{"formula": "CaAl₂", "sg": "Fd-3m", "case": "Al randomly substituted for Ca, defect-to-lattice-site ratio 5.9:100, corresponding to 18% of the calcium positions", "xc": "GGA-PBEsol", "typical nearest-neighbor distance d(Ca–Ca) [angstrom]": 3.43, "typical distance d(Ca–Al) to the closest Al atom [angstrom]": 3.21, "typical nearest-neighbor distance d(Al–Al) [angstrom]": 2.76}